DFT results

[HSE06] monoclinic GaAlBiSb [Cc], strained +1.5% in shear between [001] and [010]: calculated smallest direct gap = 0.385 eV
[HSE06] tetragonal LiSr2AgO4 [P4/mmm]: calculated smallest direct gap = 2.219 eV
[r²SCAN+D3(BJ)-ATM] Mg2In2S2Se3 [P-3m1]: calculated smallest direct gap = 1.214 eV
[HSE06] rhombohedral BaHfS3 [R-3c]: calculated smallest direct gap = 1.995 eV
[DD-RSH-CAM] tetragonal MgAs2 [I4_122], at 1 GPa: calculated smallest direct gap = 1.452 eV
[r²SCAN+D3(BJ)] AgNaSn2Br6 [R3], on the lattice of AgNaSn2Cl6: calculated smallest direct gap = 2.539 eV
[HISS] tetragonal MgB2GeN4 [I-42m], uniaxial ε_[100] = +2.4%, ε⊥ = 0: calculated smallest direct gap = 5.123 eV
[HLE17] orthorhombic ordered AlP0.5Sb0.5 [Pmc2_1]: calculated smallest direct gap = 1.575 eV
[HSE06] CdSiN2 [I-42d], +1.2% biaxial strain in the (001) plane: calculated smallest direct gap = 3.559 eV, energy relative to the unstrained cell = 2.272 meV/atom, mean in-plane stress, positive in tension = 2.563 GPa
[PBEsol] tetragonal ordered Mg0.75Zn0.25O [P4/mmm], uniaxially strained by -4.5% along [100]: calculated smallest direct gap = 3.429 eV
[PBEsol] monoclinic KLa2NbO6 [C2/m], biaxial ε∥ = +2%, (001) plane: calculated smallest direct gap = 3.810 eV
[HSE06] trigonal CsK2ScP2O8 [P-3m1], uniaxially strained by +1.2% along [11-20]: calculated smallest direct gap = 6.216 eV, energy relative to the unstrained cell = 0.852 meV/atom, uniaxial stress, positive in tension = 1.528 GPa